DFT results

When Si0.5Ge0.5 (alloy, amorphous) is measured, the optical gap is 1.43 eV (film, hydrogenated a-Si,Ge:H, about 50 at.% Ge, magnetron sputtered, Tauc plot). Calculations on monoclinic ordered Si0.5Ge0.5 (Cm) with AM05 yield a computed bandgap energy of 0.44 eV.
With DFT (PBE), we obtain for orthorhombic O6PbSrTi2 (Pmm2) a volume of 13.9 Å³/atom.
With DFT (PBE), we obtain for cubic HfO6Pb2Sr (Fm-3m) (remark: doubtful: it includes the strain energy of another functional's geometry) an E_form of -1.62 eV per atom.
Calculations on orthorhombic MnNiPdPt (Pmmm) with vdW-DF-cx yield a computed bandgap energy of 0.00 eV.